Simulation summary

AlGaIn2P4 (space group P-4m2) (+0.5% isotropic strain within the (001) plane) was studied in DFT (PBEsol), where its computed minimum vertical band gap equals 1.243 eV.